We ran optB86b-vdW on a parallel bilayer of CdI2-type ZnBr2 on GaSe sliding from AbbA BcA to AbbA CaB stacking (anion positions in capital letters, lowest plane first, strained to remove the lattice mismatch) (remark: not checked against measurements; sensitive to the choice of valence shells) and found that its interlayer binding energy (in AbbA BcA stacking) is 17.54 meV/Å², its barrier to slide out of AbbA BcA stacking is 13.15 meV per unit cell, its sliding barrier per area (out of AbbA BcA stacking) is 1.075 meV/Å², its sliding activation energy out of AbbA CaB stacking is 12.01 meV per unit cell and its peak interlayer shear stress (out of AbbA BcA stacking) is 240 MPa.

When the reaction Si2H6* → 2 SiH3* on Rh(211) precovered with 1.7 hfac per nm² (1.78 nm² cell, hfac: hexafluoroacetylacetonate) is calculated with rev-vdW-DF2 (remark: this method missed its lab check on clean surfaces' barriers; an adsorbed state may be short-lived; only a state on top of the layer, and a chemisorbed one may have been missed; it may split as it lands; the layer has a lower arrangement that the search missed; the layer rearranges into a higher form than its reference, and a lower one may exist; the search may have missed a lower arrangement of the layer; the path may rise further; only an estimate, as no saddle converged), the energy barrier for the surface reaction from the adsorbed initial state is 0.28 eV.

We ran r2SCAN+rVV10 on tetragonal P42/nmc ZrO2 with Si and Ti substituting 3.12% and 3.12% of the cations, respectively (zero stress, one Zr30SiTiO64 special quasirandom structure (SQS)) (remark: this method missed its lab check) and found that its mean static k value at fixed strain is 44.4, its lowest principal static dielectric constant at constant strain is 19.6, its intermediate principal static κ at fixed strain is 53.3 and its maximum principal static dielectric constant, strain-clamped is 60.4.

We ran PBEsol ΔSCF on r2SCAN+rVV10 geometries on a surface Al atom (bonded to 6 Ru and 3 Al, and to Ru of the adsorbate; 0.1 Å below the adsorbate-free surface's top heavy atom; one of 2 alike) beside intact adsorbed (2,4-dimethylpentadienyl)(ethylcyclopentadienyl)ruthenium on bare RuAl(110) (coverage 1.00 per nm²) (remark: its lab check passed, but had no case like this; partly dissociated, with a bond stretched by over 18%) and found that its Al 2p3/2 binding energy shift relative to the substrate peak is 0.15 eV.